DFT results

Compound, Space group, Case, Theory, Remark, Result
SrMg2Pd, Cmcm, "Ba substituting for Sr, 1 in 8", PET-OMat-S (machine-learned potential), -, substitution energy 0.2 eV
Fe3Ge2(10-11) surface, "R-3m, rhombohedral", t_film = 16.7 Å, GGA-PBEsol, -, mean NN distance 2.418 Å; film thickness (nucleus to nucleus) 15.82 Å; shortest interatomic contact 2.347 Å
TaMo2CrN2, P4mm, "neutral Cr vacancy, 24-atom cell", OFR2, -, DOS within ~0.4 eV of EF 0.463 states/eV per atom; spin polarization near the Fermi level -8.19 %; net spin magnetic moment per cell 5.823 μ_B; largest local spin magnetic moment μ_spin 2.337 μ_B
CdSb2, I4122, -, GGA-PBEsol, -, DOS within ~0.4 eV of EF 0.209 states/eV per atom
LaCrF6, "Fm-3m, cubic", -, GGA-PBEsol, -, length of lattice vector a 8.422 Å
Sc4SbTe3, Pmm2, -, HSE, -, DOS within ~0.4 eV of EF 0.430 states/eV per atom
Mg2Sn5(100) surface, "P4/mbm, tetragonal", t_film = 10.4 Å, GGA-PBEsol, -, vacuum work function 4.1 eV
nickel orthogermanate (Ni2GeO4), "Fd-3m, cubic", "Cl dopant on an O site (Cl_{O}), sublattice concentration 1/32", PBEsol+DMFT, -, maximum long-time d-shell magnetic moment in the paramagnetic phase 1.876 μ_B; largest instantaneous d-shell magnetic moment 1.909 μ_B
rhombohedral perovskite LaCuO3, -, "Ge dopant on a Cu site (Ge_{Cu}), sublattice concentration 1/8", GGA-PBEsol, doubtful, substitution energy -3.5 eV
ZrNb3C3, R3m, "neutral Nb vacancy (site 3 of 3), 28-atom cell", HSE, -, DOS within ~0.4 eV of EF 0.410 states/eV per atom
CsCl-type cobalt monoaluminide, -, -, HSE, -, DOS within ~0.4 eV of EF 0.253 states/eV per atom
PtAgO2(001) surface, "P2/m, monoclinic", t_film = 14.0 Å, r²SCAN, doubtful, vacuum work function 5.6 eV
Pt4Cu3Sn, "I4/mmm, tetragonal", "neutral Cu vacancy (V_{Cu}) (next to 4 Cu and 8 Pt), calculated in a cell of 32 atoms", r²SCAN, -, DOS within ~0.4 eV of EF 0.386 states/eV per atom
Ge6SSeTe4, "P1, triclinic", "neutral Ge vacancy (V_{Ge}) (next to 1 S and 5 Te), calculated in a cell of 24 atoms", r²SCAN, -, average outward relaxation of the first-neighbor shell around the defect 0.002 Å; maximum atomic displacement in the host lattice 0.615 Å
Zr2NiCu(001) surface, "P21/m, monoclinic", t_film = 17.8 Å, r²SCAN, -, vacuum work function 3.0 eV
SrMg2PtGe, I4mm, -, HSE, -, DOS within ~0.4 eV of EF 0.350 states/eV per atom
Bi2Ge3O9, "P63/m, hexagonal", "Fe dopant on a Ge site (Fe_{Ge}), sublattice concentration 1/6", GGA-PBEsol, -, net spin magnetic moment per cell 4 μ_B; largest local spin magnetic moment μ_spin 2.808 μ_B
W5S7Se3, Cm, "sheet, 1 layer", r²SCAN+D3(BJ)-ATM+SOC, doubtful, IP 5.4 eV
Tl2ZrSe3, "P21/m, monoclinic", -, r²SCAN, -, mean atomic volume 29 Å³ per atom
Ag2SiAs2, "I-42d, tetragonal", -, MACE-MPA-0 (machine-learned potential), -, enthalpy of formation 0.0 eV atom⁻¹
SrPd2InSn(100) surface, "P4/nmm, tetragonal", t_film = 7.0 Å, GGA-PBEsol, -, DOS within ~0.2 eV of EF 0.558 states/eV per atom
Na5AgAs2S8, Pm, -, HSE, doubtful: it includes the strain energy of another functional's geometry, "energy of mixing ΔE_mix (reference states: Ag3AsS4 and Na3AsS4, both in space group Pmn21) 6.905 meV per atom"
Sc2In2GaN5, "R3m, rhombohedral", "C dopant on a N site (C_{N}) (next to 6 Sc), 20% C-doped", HSE, -, calculated widest gap in the density of states around EF 0.349 eV; calculated HOMO-LUMO gap 0.000 eV
USbTe, "P4/nmm, tetragonal", "Se dopant on a Te site (Se_{Te}), sublattice concentration 1/8", GGA-PBEsol, -, DOS within ~0.4 eV of EF 2.128 states/eV per atom; spin polarization near the Fermi level 85.84 %; net spin magnetic moment per cell 20.3 μ_B; largest local spin magnetic moment μ_spin 2.310 μ_B
beta-mercury tetraborate, -, -, HSE, -, calculated widest gap in the density of states around EF 4.167 eV; calculated HOMO-LUMO gap 3.578 eV
C15 TiCo2, "Fd-3m, cubic", "Rh dopant on a Ti site (Rh_{Ti}), sublattice concentration 1/8", HSE, "doubtful: the average over energy may be far from the value at the Fermi level itself, and can even change the other way", DOS within ~0.4 eV of EF 0.751 states/eV per atom
V9Te2Se6, "P1, triclinic", -, r²SCAN, doubtful: it includes the strain energy of another functional's geometry, "energy of mixing ΔE_mix (reference states: V9Se8 and V9Te8, both in space group P1) 24.51 meV per atom"
Mg4NiO5, C2/m, -, HISS, -, net magnetic moment μ 0.2 μ_B/atom
BaSr3Sn2O8, "Amm2, orthorhombic", -, r²SCAN, doubtful, directional harmonic mean hole mass ⟨1/mh*⟩⁻¹ 1.478 m0
AuCu2(110) surface, "I4/mmm, tetragonal", t_film = 10.8 Å, HSE, -, DOS within ~0.2 eV of EF 0.243 states/eV per atom
Mg6Rh2Pd(10-10) surface, "P-3m1, trigonal", t_film = 7.8 Å, LDA, -, vacuum work function 4.0 eV
wolframite-type magnesium molybdate(001) surface, -, t_film = 7.3 Å, r²SCAN+rVV10, -, specific surface energy 1.4 J/m^2